We ran GGA-PBEsol on MgSn₅ in P6̄2m (under uniaxial strain of +2.25% in the [0001] direction, other dimensions fixed) (remark: doubtful: the k-mesh, or the interpolation on it, may be too coarse) and found that its d_min(Sn–first shell) is 3.229 Å.